Calculated properties

crystal & symmetry & system & functional & remark & substitutional energy [eV] \\
\hline
4H-zinc sulfide & P6$_{3}$mc & P$_\text{S}$ (site 2 of 2), site fraction 1/16 & PET-OMat-S (machine-learned potential) & - & 2.01 \\
monoclinic Sc$_{5}$AlN$_{6}$ & P2/m & O$_\text{N}$ (site 3 of 4), site fraction 1/12 & r²SCAN & - & -2.94 \\
trigonal CdBeSeTe & P3m1 & Sb$_\text{Te}$, site fraction 1/9 & r²SCAN & doubtful: it includes the strain energy of another functional's geometry & 1.92 \\
rutile iridium oxide & - & Sb$_\text{Ir}$, site fraction 1/8 & r²SCAN & doubtful: it includes the strain energy of another functional's geometry & -1.70 \\
hexagonal NbWS$_{4}$ & P$\bar{6}$m2 & Cl$_\text{S}$ (next to 3 W), site fraction 1/16 & DFT-LDA & doubtful: it includes the strain energy of another functional's geometry & 0.57 \\
orthorhombic molybdenum disilicide & Fmmm & Nb$_\text{Mo}$, +0.75% (110) epitaxial strain, dopant fraction 1/9 & GGA-PBE & - & 0.14 \\
hexagonal Ta$_{2}$NbN$_{3}$ & P$\bar{6}$m2 & S$_\text{N}$ (next to 3 Nb and 3 Ta), site fraction 1/12 & GGA-PBE & - & 2.42 \\
cubic actinium dihydride & Fm$\bar{3}$m & F$_\text{H}$, site fraction 1/32 & r2SCAN+D3(BJ)-ATM & - & -4.86 \\